First-principles data

C14 NbMn₂ / MACE-MPA-0 (a learned potential that was trained on PBE), at its own relaxed structure and not DFT's / mean atomic volume: 13.2 A^3/atom
c-hafnium(IV) nitride / vdW-DF-cx / elastic stiffness coefficient c33: 475 GPa / elastic stiffness coefficient c44: 146 GPa / elastic stiffness coefficient c66: 146 GPa
orthorhombic zinc germanium nitride, based on the r2SCAN crystal structure / G0W0 from r2SCAN, plus r2SCAN's shift by spin-orbit coupling / computed E_gap: 3.45 eV [lab value: band gap 3.2 eV]
BiTeI (bismuth telluride iodide) (space group No. 156) / optB86b-vdW / lattice constant a: 4.367 Å / c lattice constant: 6.923 Å [lab value: a = 4.31, c = 6.83 Å (CdI2 type (C6))]